Simulation summary

the gas-phase protolysis Ni(CH2CHCH2)Cp + HN(CH3)2 → Ni(N(CH3)2)Cp + CH3CHCH2 by ωB97M-V//ωB97X-D3(BJ) => Eckart transmission coefficient κ at 100 °C (highest TS, triplet pathway) 3.8, Eckart transmission coefficient κ at 200 °C (highest TS, triplet pathway) 2.2, Eckart transmission coefficient κ at 300 °C (highest TS, triplet pathway) 1.7, Eckart transmission coefficient κ at 400 °C (highest TS, triplet pathway) 1.5
gas-phase abstraction Ti(N(CH3)2)2Cl2 + H → Ti(CH3NCH2)(N(CH3)2)Cl2 + H2 by ωB97M-V//ωB97X-D3(BJ) => ratio of the Eckart tunneling-corrected to the uncorrected rate constant for the highest TS at 100 °C 3.3, ratio of the Eckart tunneling-corrected to the uncorrected rate constant for the highest TS at 200 °C 2.1, ratio of the Eckart tunneling-corrected to the uncorrected rate constant for the highest TS at 300 °C 1.6, ratio of the Eckart tunneling-corrected to the uncorrected rate constant for the highest TS at 400 °C 1.4
metathesis reaction TaI5 + BCl3 → TaClI4 + BCl2I in the gas phase by ωB97M-V//ωB97X-D3(BJ) => ratio of the Eckart tunneling-corrected to the uncorrected rate constant for the highest TS at 100 °C 1, ratio of the Eckart tunneling-corrected to the uncorrected rate constant for the highest TS at 200 °C 1, ratio of the Eckart tunneling-corrected to the uncorrected rate constant for the highest TS at 300 °C 1, ratio of the Eckart tunneling-corrected to the uncorrected rate constant for the highest TS at 400 °C 1
the gas-phase abstraction Rh(C2H4)2(acac) + Cl → Rh(CH3C(O)CHC(CH2)O)(C2H4)2 + HCl, acac: acetylacetonate by ωB97M-V//ωB97X-D3(BJ) => ratio of the Eckart tunneling-corrected to the uncorrected rate constant for the highest TS at 100 °C 1, ratio of the Eckart tunneling-corrected to the uncorrected rate constant for the highest TS at 200 °C 1, ratio of the Eckart tunneling-corrected to the uncorrected rate constant for the highest TS at 300 °C 1, ratio of the Eckart tunneling-corrected to the uncorrected rate constant for the highest TS at 400 °C 1
the gas-phase ligand exchange MoF5 + SiH3N(CH3)2 → Mo(N(CH3)2)F4 + SiH3F by ωB97M-V//ωB97X-D3(BJ) (ωB97X-V for some structures) => ratio of the Eckart tunneling-corrected to the uncorrected rate constant for the highest TS at 100 °C 1, ratio of the Eckart tunneling-corrected to the uncorrected rate constant for the highest TS at 200 °C 1, ratio of the Eckart tunneling-corrected to the uncorrected rate constant for the highest TS at 300 °C 1, ratio of the Eckart tunneling-corrected to the uncorrected rate constant for the highest TS at 400 °C 1
gas-phase insertion WH2Cp2 + SiHCl → WH(SiH2Cl)Cp2 by ωB97M-V//ωB97X-D3(BJ) => ratio of the Eckart tunneling-corrected to the uncorrected rate constant for the highest TS at 100 °C 1, ratio of the Eckart tunneling-corrected to the uncorrected rate constant for the highest TS at 200 °C 1, ratio of the Eckart tunneling-corrected to the uncorrected rate constant for the highest TS at 300 °C 1, ratio of the Eckart tunneling-corrected to the uncorrected rate constant for the highest TS at 400 °C 1
gas-phase reaction WCl6 + PH3 → W(PH2)Cl5 + HCl by ωB97M-V//ωB97X-D3(BJ) => ratio of the Eckart tunneling-corrected to the uncorrected rate constant for the highest TS at 100 °C 1.2, ratio of the Eckart tunneling-corrected to the uncorrected rate constant for the highest TS at 200 °C 1.1, ratio of the Eckart tunneling-corrected to the uncorrected rate constant for the highest TS at 300 °C 1.1, ratio of the Eckart tunneling-corrected to the uncorrected rate constant for the highest TS at 400 °C 1.1
gas-phase reaction Nb(NH2)F4 + NH3 → Nb(NH2)2F3 + HF by ωB97M-V//ωB97X-D3(BJ) => ratio of the Eckart tunneling-corrected to the uncorrected rate constant for the highest TS at 100 °C 1, ratio of the Eckart tunneling-corrected to the uncorrected rate constant for the highest TS at 200 °C 1, ratio of the Eckart tunneling-corrected to the uncorrected rate constant for the highest TS at 300 °C 1, ratio of the Eckart tunneling-corrected to the uncorrected rate constant for the highest TS at 400 °C 1
gas-phase reaction WOF2I2 + HI → WOFI3 + HF by ωB97M-V//ωB97X-D3(BJ) => ratio of the Eckart tunneling-corrected to the uncorrected rate constant for the highest TS at 100 °C 1.4, ratio of the Eckart tunneling-corrected to the uncorrected rate constant for the highest TS at 200 °C 1.2, ratio of the Eckart tunneling-corrected to the uncorrected rate constant for the highest TS at 300 °C 1.1, ratio of the Eckart tunneling-corrected to the uncorrected rate constant for the highest TS at 400 °C 1.1
gas-phase reaction Ru(dmbd)(CO)2 + Si(CH3)(OSiH3)3 → Ru(Si(OSiH3)3)(dmbd)(CH3)(CO)2, second reactant: a molecular model of a methyl; surface modeled: a low-k organosilicate; dmbd: 2,3-dimethylbutadiene by ωB97M-V//ωB97X-D3(BJ) => ratio of the Eckart tunneling-corrected to the uncorrected rate constant for the highest TS at 100 °C 1, ratio of the Eckart tunneling-corrected to the uncorrected rate constant for the highest TS at 200 °C 1, ratio of the Eckart tunneling-corrected to the uncorrected rate constant for the highest TS at 300 °C 1, ratio of the Eckart tunneling-corrected to the uncorrected rate constant for the highest TS at 400 °C 1
gas-phase reaction Rh(C2H4)2(acac) + CH3CH2I → Rh(C2H4)2(C2H5)(acac)I, acac: acetylacetonate by ωB97M-V//ωB97X-D3(BJ) => ratio of the Eckart tunneling-corrected to the uncorrected rate constant for the highest TS at 100 °C 1.1, ratio of the Eckart tunneling-corrected to the uncorrected rate constant for the highest TS at 200 °C 1.1, ratio of the Eckart tunneling-corrected to the uncorrected rate constant for the highest TS at 300 °C 1, ratio of the Eckart tunneling-corrected to the uncorrected rate constant for the highest TS at 400 °C 1
the gas-phase protolysis Ru(EtCp)(dmpd) + HI → Ru(dmpd)I + EtCpH, EtCpH: 1-ethylcyclopentadiene, dmpd: 2,4-dimethylpentadienyl by ωB97M-V//ωB97X-D3(BJ) (remark: a structure keeps a stray imaginary mode) => ratio of the Eckart tunneling-corrected to the uncorrected rate constant for the highest TS at 100 °C 1, ratio of the Eckart tunneling-corrected to the uncorrected rate constant for the highest TS at 200 °C 1, ratio of the Eckart tunneling-corrected to the uncorrected rate constant for the highest TS at 300 °C 1, ratio of the Eckart tunneling-corrected to the uncorrected rate constant for the highest TS at 400 °C 1